First-principles data

HSE06 run on AlZn3 [R-3m] (remark: doubtful: it relaxed to a cell whose proportions differ from the given one's by over 8%) finished: mean atomic volume = 16 Å3/atom
Stillinger-Weber (force field) run on HgZnCd4Se6 [Cm, #8] finished: mean atomic volume = 27 Å3/atom
PET-OMat-S (machine-learned potential) run on Hf2Si3C5 [Imm2, #44] finished: mean atomic volume = 11 Å3/atom
rVV10 run on NiPtTe4 [C2/m, #12] finished: mean atomic volume = 25 Å3/atom
PBEsol run on VCu2NaSe4 [P-42m, #111] finished: mean atomic volume = 27 Å3/atom
MACE-MPA-0 (machine-learned potential) run on Ni4Pt4Sr3Ba [Pmm2, #25] finished: mean atomic volume = 19 Å3/atom
r²SCAN run on PtAg5 [P4/mmm] finished: mean atomic volume = 17 Å3/atom
HSE06 run on Ti4Cu [I4/m] finished: mean atomic volume = 16 Å3/atom
TM run on Cd4Se3Te [Pm, #6] finished: mean atomic volume = 30 Å3/atom
r²SCAN run on Al2CO [R-3m], +2.25% biaxial strain in the (10-10) plane finished: mean atomic volume = 10 Å3/atom
LDA run on InAgLaMg [F-43m, #216] finished: mean atomic volume = 23 Å3/atom
SevenNet-l3i5 (machine-learned potential) run on GeSnO4 [Cc, #9] finished: mean atomic volume = 20 Å3/atom